DFT results

[r2SCAN meta-GGA] MgCo3Ga2 (space group P4/mmm) (remark: metallic, and in good metals electrons carry most of the heat): Pugh's ratio B/G = 1.28, longitudinal acoustic velocity = 5.44 km/s, shear sound velocity = 3.36 km/s, mean sound velocity vm = 3.71 km/s, θ_Debye = 476 K, κL,min = 1.3 W/m-K
[r2SCAN+U] CoMg2O6W (space group P21/c): Pugh's ratio B/G = 2.07, longitudinal acoustic velocity = 6.44 km/s, shear sound velocity = 3.49 km/s, mean sound velocity vm = 3.89 km/s, θ_Debye = 533 K, κL,min = 1.6 W/m-K
[r2SCAN meta-GGA] CaGa4O7 (space group Pmn21): Pugh's ratio B/G = 1.31, longitudinal acoustic velocity = 3.11 km/s, shear sound velocity = 1.91 km/s, mean sound velocity vm = 2.11 km/s, θ_Debye = 260 K, κL,min = 0.66 W/m-K
[r2SCAN meta-GGA] C2In2NbTi3 (space group P3m1) (remark: metallic, and in good metals electrons carry most of the heat): Pugh's ratio B/G = 1.39, longitudinal acoustic velocity = 6.57 km/s, shear sound velocity = 3.98 km/s, mean sound velocity vm = 4.40 km/s, θ_Debye = 529 K, κL,min = 1.3 W/m-K
[r2SCAN+rVV10] MgIn2Se4 (space group Fd-3m): Pugh's ratio B/G = 2.88, longitudinal acoustic velocity = 4.13 km/s, shear sound velocity = 2.01 km/s, mean sound velocity vm = 2.26 km/s, θ_Debye = 228 K, κL,min = 0.52 W/m-K
[r2SCAN meta-GGA] AsPSnZn (space group Cc): Pugh's ratio B/G = 1.71, longitudinal acoustic velocity = 4.89 km/s, shear sound velocity = 2.80 km/s, mean sound velocity vm = 3.11 km/s, θ_Debye = 322 K, κL,min = 0.70 W/m-K
[r2SCAN meta-GGA] Ni3VSeS3 (space group R3m): Pugh's ratio B/G = 2.02, longitudinal acoustic velocity = 4.32 km/s, shear sound velocity = 2.36 km/s, mean sound velocity vm = 2.63 km/s, θ_Debye = 296 K, κL,min = 0.72 W/m-K
[r2SCAN+U] Sr12Fe8O27 (space group P-1) (remark: metallic, and in good metals electrons carry most of the heat): Pugh's ratio B/G = 1.76, longitudinal acoustic velocity = 6.62 km/s, shear sound velocity = 3.76 km/s, mean sound velocity vm = 4.18 km/s, θ_Debye = 532 K, κL,min = 1.4 W/m-K
[r2SCAN meta-GGA] Al4Pd5Pt4 (space group I4/m) (remark: metallic, and in good metals electrons carry most of the heat): Pugh's ratio B/G = 3.54, longitudinal acoustic velocity = 4.61 km/s, shear sound velocity = 2.09 km/s, mean sound velocity vm = 2.35 km/s, θ_Debye = 287 K, κL,min = 0.82 W/m-K
[r2SCAN meta-GGA] Pt2AgB2 (space group I4/mmm) (remark: metallic, and in good metals electrons carry most of the heat): Pugh's ratio B/G = 2.91, longitudinal acoustic velocity = 4.20 km/s, shear sound velocity = 2.04 km/s, mean sound velocity vm = 2.29 km/s, θ_Debye = 292 K, κL,min = 0.84 W/m-K
[r2SCAN meta-GGA] Al17Au3La5 (space group I4mm) (remark: metallic, and in good metals electrons carry most of the heat): Pugh's ratio B/G = 1.76, longitudinal acoustic velocity = 5.16 km/s, shear sound velocity = 2.94 km/s, mean sound velocity vm = 3.26 km/s, θ_Debye = 352 K, κL,min = 0.81 W/m-K
[r2SCAN+rVV10] AgAl2CuTe4 (space group I-4): Pugh's ratio B/G = 2.53, longitudinal acoustic velocity = 3.94 km/s, shear sound velocity = 2.01 km/s, mean sound velocity vm = 2.25 km/s, θ_Debye = 219 K, κL,min = 0.47 W/m-K